C14H8Br2S2 (C2/c); r2SCAN+rVV10; electron density-of-states effective mass: 1.2 m₀; conduction band effective density of states N<sub>c</sub> at 300 K: 3.1e+19 per cm³; energy separation to the next conduction band: 0.06 eV; effective mass of a hole (m*<sub>h</sub>): 2.9 m₀; density of states effective mass of holes: 2.8 m₀; effective DOS N<sub>v</sub> (T = 300 K): 1.2e+20 per cm³
Cs<sub>2</sub>F<sub>7</sub>Mn<sub>2</sub>Rb (I4/mmm); r2SCAN+U; electron density-of-states effective mass: 0.46 m₀; conduction band effective density of states N<sub>c</sub> at 300 K: 7.8e+18 per cm³; energy offset of the next same-spin conduction band: 0.69 eV; effective mass of a hole (m*<sub>h</sub>): 39 m₀; density of states effective mass of holes: 26 m₀; effective DOS N<sub>v</sub> (T = 300 K): 3.3e+21 per cm³
C<sub>18</sub>H<sub>11</sub>O<sub>7</sub>PRe<sub>2</sub> (P-1); r2SCAN+rVV10; average Bader volume per Re atom: 15.3 Å³; average Bader volume per H atom: 6.6 Å³; average Bader volume per C atom: 11.0 Å³; average Bader volume per P atom: 10.6 Å³; average Bader volume per O atom: 19.5 Å³
Cr3Si-type Nb<sub>3</sub>Si; r²SCAN; imaginary dielectric function ε<sub>2</sub> (interband only) at 3 eV: 21; imaginary dielectric function ε<sub>2</sub> (interband only) at 5 eV: 12
Ag<sub>2</sub>AuPd<sub>6</sub> (Fmmm); r²SCAN; density of states at the Fermi level with spin-orbit coupling: 0.93 per eV per atom
Cs<sub>5</sub>Fe<sub>3</sub>O<sub>6</sub> (P2<sub>1</sub>2<sub>1</sub>2<sub>1</sub>); r2SCAN+U; absolute difference between majority- and minority-spin VBM energies: 0.07 eV; CBM offset between the two spin channels: 0.29 eV
Fe<sub>4</sub>NbZr<sub>5</sub> (P4/mmm); r²SCAN (remark: metallic, and in good metals electrons carry most of the heat); B/G ratio: 2.50; v<sub>l</sub>: 4.97 km/s; transverse speed of sound: 2.54 km/s; mean sound velocity v<sub>m</sub>: 2.84 km/s; Θ<sub>D</sub>: 329 K; minimum phonon thermal conductivity: 0.84 W/m-K
Nb<sub>4</sub>O<sub>15</sub>Sr<sub>5</sub> (P-3m1); r²SCAN; hole effective mass in the ab plane: 2.7 m₀; effective hole mass along the crystallographic c axis: 6.2 m₀
In<sub>2</sub>Mg<sub>5</sub>Sn (Immm); r²SCAN; unscreened free-electron (Drude) plasma energy: 7.35 eV; smallest eigenvalue of the unscreened plasma frequency tensor: 7.18 eV; energy of the lowest plasmon mode: 11.89 eV; quasi-static Q<sub>LSPR</sub> (−ε<sub>1</sub>/ε<sub>2</sub>) at 633 nm: 1.1; opaque-surface solar absorptance α<sub>sol</sub>: 20 %; luminous transmittance of a 10 nm thick film: 14 %
GaMgPt<sub>4</sub>Sc<sub>2</sub> (R-3m); r²SCAN; unscreened free-electron (Drude) plasma energy: 6.11 eV; energy of the lowest plasmon mode: 12.36 eV; quasi-static Q<sub>LSPR</sub> (−ε<sub>1</sub>/ε<sub>2</sub>) at 633 nm: 1.8; opaque-surface solar absorptance α<sub>sol</sub>: 29 %; luminous transmittance of a 10 nm thick film: 56 %; hyperbolic spectral bandwidth Δ(ħω): 0.00 eV
AuSbF6 (P-1); r²SCAN; stiffness coefficient c<sub>24</sub>: 0.0 GPa; stiffness coefficient c<sub>25</sub>: -0.9 GPa; stiffness coefficient c<sub>26</sub>: -1.3 GPa; stiffness coefficient c<sub>34</sub>: 6.7 GPa; stiffness coefficient c<sub>35</sub>: -9.6 GPa; stiffness coefficient c<sub>36</sub>: -8.9 GPa
BiNSnSr<sub>2</sub> (P4/mmm); r2SCAN+rVV10; per-atom electron population of the occupied Sn(5s) states: 1.6; Sn 5s-band center vs. E<sub>F</sub> (occupied states): -6.75 eV; per-atom electron population of the occupied Sn(5p) states: 2.2; Sn 5p-band center vs. E<sub>F</sub> (occupied states): -2.68 eV; per-atom electron population of the occupied Bi(6s) states: 1.8; Bi 6s-band center vs. E<sub>F</sub> (occupied states): -10.76 eV
F<sub>2</sub>K<sub>4</sub>O (Pbam); r²SCAN; avg. Bader charge (K): 0.82 e; avg. Bader charge (O): -1.50 e; avg. Bader charge (F): -0.88 e
Se<sub>2</sub>SnTi (P6<sub>3</sub>/mmc); r²SCAN; computed E<sub>g</sub>^SOC: 0.00 eV
Ba<sub>2</sub>F<sub>3</sub>I (P-3m1); r2SCAN shifted to the HSE06 gap; static index of refraction (electronic only): 1.76; ion-clamped dielectric constant: 3.11; real part of the complex refractive index at 589 nm: 1.79; long-wavelength birefringence: 0.024; double refraction for 589 nm light: 0.025; Abbe coefficient: 37
Ge<sub>2</sub>InLaMg (P3m1); r²SCAN; formation energy per atom: -0.62 eV atom⁻¹